β-silver aluminium oxide, (100) face, 10.7 Å film / r²SCAN+D3(BJ)-ATM / electron affinity: 4.52 eV
SrCa₄Au₂, film, in (001) orientation,, about 8 Å thick (on the ordered crystal's own axes), with Mg for the outermost Ca / AM05 / work function φ: 1.87 eV
hexagonal BaCuSn [P6₃/mmc, hexagonal], Ni dopant on a Cu site (NiCu), 1 in 8 / r2SCAN meta-GGA / substitution energy: 0.35 eV
Cs2TeCl4Br2 [I4/mmm], (100) surface, 15.1 Å film / r²SCAN+SOC (remark: doubtful: it includes the strain energy of another functional's geometry) / surface energy γ: 0.10 J/m²
BaMnFeP₂, film, in (100) orientation,, about 8 Å thick, with Co for the outermost Mn / r2SCAN meta-GGA / net spin moment: 0.60 μB per atom
LaY5As6 [C2/m], (010) surface, 12.3 Å film / HSE06 hybrid DFT / computed bandgap: 0.00 eV
orthorhombic NiAl₂ [Immm, orthorhombic] / HSE06 hybrid DFT / computed bandgap: 0.00 eV
rhombohedral Ta₃V₃RhNi [R3, rhombohedral] / PET-OMat-S (machine-learned potential) / shear sound speed (polycrystalline): 2.697 km s⁻¹ / Debye temperature derived from elastic moduli: 364.1 K
rhombohedral Ba₂Pd₆CuP [R3̄m, rhombohedral] / DFT (PBEsol) / density of states within about 0.2 eV of the Fermi energy: 0.274 states/eV per atom / arithmetic mean of the Voigt and Reuss shear moduli: 29.26 GPa / Hill-averaged Young's modulus: 79.94 GPa / elastic stiffness c11: 147.6 GPa / elastic stiffness c12: 75.47 GPa / elastic stiffness c13: 79.14 GPa
CuCN2 [Cmcm], sheet, 1 layer / PBEsol+DMFT / largest screened d-shell local moment in the paramagnetic phase: 0.118 μB / largest equal-time local magnetic moment of any d shell: 0.637 μB / mass enhancement m*/m: 1.295
tetragonal Cs₂VF₄ [I4/mmm, tetragonal], O dopant on a F site (O_F) (next to 1 V), 1 in 20 / DFT (PBEsol) (remark: not the ground state) / cell spin magnetic moment: 14 μB / maximum site-projected spin moment: 2.310 μB
orthorhombic barium orthothiosilicate [Ama2, orthorhombic], neutral Ba monovacancy (VBa) (6-fold site), 28-atom cell, from the pure elements / r2SCAN meta-GGA / energy of formation: 7.39 eV
Cr4Ru, (100) film, about 10 Å thick ({210} on the underlying cubic axes), with W for the outermost Cr / BEEF-vdW / work function φ: 4.50 eV
triclinic La₆Ge₂Te₃S [P1̄, triclinic] / WC / density of states within about 0.4 eV of the Fermi energy: 0.398 states/eV per atom
BaNi₂Si, film, in (100) orientation,, about 10 Å thick, with Sr for the outermost Ba / r2SCAN meta-GGA / work function φ: 3.17 eV
monoclinic NaOsOCl₄ [C2/m, monoclinic], freestanding sheet, 1 layer / optB88-vdW (remark: doubtful) / net spin moment: 0.05 μB per atom
Ta2IrAl3 [P63/mmc] / DFT (PBEsol) / formation energy from the elements: -0.56 eV per atom
ScBi2InO6 [R3], Cd substituting for Bi (site 2 of 2), 1 in 8 / DFT (PBEsol) / substitution energy: 1.61 eV
tetragonal LaPdSi [I4₁md, tetragonal] / DFT (PBEsol) (remark: without LO-TO splitting) / highest Γ-point phonon frequency: 324 1/cm
orthorhombic ZrIrP [Pnma, orthorhombic], (100) face, 16.2 Å film / HSE06 hybrid DFT (remark: doubtful: it includes the strain energy of another functional's geometry) / surface energy γ: 2.61 J/m²
Co2PdNi6 [C2/m], (001) surface, 21.3 Å film / DFT (PBEsol) / mean distance to the closest neighbouring atom: 2.416 Å / film thickness t from the outermost nuclear positions: 20.32 Å / shortest interatomic distance: 2.321 Å
BaCrO4 [I41/a] / DFT (PBEsol) / formation energy from the elements: -2.46 eV per atom; vs measured: BaCrO4 (Pnma): formation enthalpy -1428 kJ/mol (298 K)
InAu2Sb [P-6m2], neutral Sb-on-In antisite, 32-atom cell / WC / density of states within about 0.4 eV of the Fermi energy: 0.405 states/eV per atom
orthorhombic W₂MoCo₃ [Pmm2, orthorhombic] / DFT (PBEsol) (remark: without LO-TO splitting) / highest Γ-point phonon frequency: 251 1/cm